zirconium disilicide (Fddd), in the unit cell of TiSi2 by PBEsol -> DOS near E_F (about ±0.2 eV) 0.316 states/eV per atom, direction-averaged Drude plasma frequency 5.719 eV, product of resistivity and electron mean free path, averaged over directions 11.91 10⁻¹⁶ Ω m²
Li2MgIn (Fm-3m) by LDA -> DOS near E_F (about ±0.2 eV) 0.294 states/eV per atom, Fermi velocity averaged over the Fermi surface 10.00 10⁵ m/s, Hill shear modulus 25.58 GPa, E_Hill 62.27 GPa, stiffness matrix element C11 49.80 GPa, stiffness matrix element C12 30.19 GPa
SnCa (Cmcm) by LDA -> DOS near E_F (about ±0.2 eV) 0.534 states/eV per atom
ordered Ta0.4Nb0.6 (R-3m) by PBE+rVV10L -> DOS near E_F (about ±0.2 eV) 1.327 states/eV per atom